Simulation summary

## wurtzite aluminium nitride, silicon on the nitrogen site, charge -1, no free-carrier scattering, 1e20 defects/cm³
HSE06 (partly with r2SCAN force constants) + T-matrix and Boltzmann transport results
remark: the same calculation in r2SCAN missed its lab check on dopants that give free carriers; the defect's scattering is probably a little low; the change in the bonds probably reaches beyond the atoms calculated
mean phonon-defect scattering rate (2 THz): 1.1 ns⁻¹
mean phonon-defect scattering rate (3 THz): 8.7 ns⁻¹
mean phonon-defect scattering rate (4 THz): 65 ns⁻¹
mean phonon-defect scattering rate (6 THz): 170 ns⁻¹
mean phonon-defect scattering rate (8 THz): 150 ns⁻¹
mean phonon-defect scattering rate (12 THz): 130 ns⁻¹

## zinc-blende InP (F-43m), Ta on In's site, neutral, 2 unpaired electrons, 1e20 defects/cm³
r2SCAN + T-matrix and Boltzmann transport results
remark: this method missed its lab check; leaves out scattering by the defect's spin or reorientation
mean phonon-defect scattering rate (0.5 THz): 0.029 ns⁻¹
mean phonon-defect scattering rate (1 THz): 0.51 ns⁻¹
mean phonon-defect scattering rate (1.5 THz): 3.7 ns⁻¹
mean phonon-defect scattering rate (2 THz): 17 ns⁻¹
mean phonon-defect scattering rate (3 THz): 10 ns⁻¹

## wurtzite beryllia (P6<sub>3</sub>mc, #186), sulfur on the oxygen site, neutral, 1e20 defects/cm³
PBEsol (partly with r2SCAN force constants) + T-matrix and Boltzmann transport results
remark: the same calculation in r2SCAN missed its lab check
mean phonon-defect scattering rate (3 THz): 0.45 ns⁻¹
mean phonon-defect scattering rate (4 THz): 1.9 ns⁻¹
mean phonon-defect scattering rate (6 THz): 22 ns⁻¹
mean phonon-defect scattering rate (8 THz): 150 ns⁻¹
mean phonon-defect scattering rate (12 THz): 76 ns⁻¹
mean phonon-defect scattering rate (16 THz): 70 ns⁻¹

## 4H-SiC (P63mc), interstitial Na, 4H polytype, charge +1, no free-carrier scattering, 1e20 defects/cm³
HSE06 (partly with r2SCAN force constants) + T-matrix and Boltzmann transport results
remark: the same calculation in r2SCAN missed its lab check on dopants that give free carriers; the defect's scattering is probably a little low; from a small supercell, whose images affect the defect strongly
mean phonon-defect scattering rate (2 THz): 0.098 ns⁻¹
mean phonon-defect scattering rate (3 THz): 0.52 ns⁻¹
mean phonon-defect scattering rate (4 THz): 1.7 ns⁻¹
mean phonon-defect scattering rate (6 THz): 10 ns⁻¹
mean phonon-defect scattering rate (8 THz): 54 ns⁻¹
mean phonon-defect scattering rate (12 THz): 140 ns⁻¹

## β-gallia, oxygen vacancies, threefold (two octahedral Ga neighbors) O site, neutral, 1e20 defects/cm³
r2SCAN + T-matrix and Boltzmann transport results
remark: this method missed its lab check; the longest shear waves are probably too slow; a lower structure may have been missed; this charge state may not be the stable one
mean phonon-defect scattering rate (1 THz): 9.2 ns⁻¹

## tetragonal rutile stannic oxide, tungsten on the tin site, charge +2, no free-carrier scattering, 1e20 defects/cm³
PBEsol (partly with r2SCAN force constants) + T-matrix and Boltzmann transport results
remark: the same calculation in r2SCAN missed its lab check on dopants that give free carriers; the defect's scattering is probably a little low; the change in the bonds probably reaches beyond the atoms calculated
mean phonon-defect scattering rate (1.5 THz): 2.5 ns⁻¹
mean phonon-defect scattering rate (2 THz): 56 ns⁻¹
mean phonon-defect scattering rate (3 THz): 74 ns⁻¹
mean phonon-defect scattering rate (4 THz): 68 ns⁻¹
mean phonon-defect scattering rate (6 THz): 76 ns⁻¹
mean phonon-defect scattering rate (8 THz): 150 ns⁻¹

## zinc-blende aluminium arsenide, lithium on the aluminum site, charge -2, no free-carrier scattering, 1e20 defects/cm³
HSE06 (partly with r2SCAN force constants) + T-matrix and Boltzmann transport results
remark: the same calculation in r2SCAN missed its lab check on dopants that give free carriers; the defect's scattering is probably a little low; the change in the bonds probably reaches beyond the atoms calculated
mean phonon-defect scattering rate (0.5 THz): 0.025 ns⁻¹
mean phonon-defect scattering rate (1 THz): 0.45 ns⁻¹
mean phonon-defect scattering rate (1.5 THz): 3.0 ns⁻¹
mean phonon-defect scattering rate (2 THz): 21 ns⁻¹
mean phonon-defect scattering rate (3 THz): 76 ns⁻¹
mean phonon-defect scattering rate (4 THz): 63 ns⁻¹

## zinc-blende gallium(III) arsenide (F-43m, #216), zirconium on the gallium site, charge +1, no free-carrier scattering, 1e20 defects/cm³
PBEsol (partly with r2SCAN force constants) + T-matrix and Boltzmann transport results
remark: the same calculation in r2SCAN missed its lab check on dopants that give free carriers; the defect's scattering is probably a little low; from a small supercell, whose images affect the defect strongly
mean phonon-defect scattering rate (0.5 THz): 0.16 ns⁻¹
mean phonon-defect scattering rate (1 THz): 4.0 ns⁻¹
mean phonon-defect scattering rate (1.5 THz): 68 ns⁻¹
mean phonon-defect scattering rate (2 THz): 97 ns⁻¹
mean phonon-defect scattering rate (3 THz): 45 ns⁻¹
mean phonon-defect scattering rate (4 THz): 10 ns⁻¹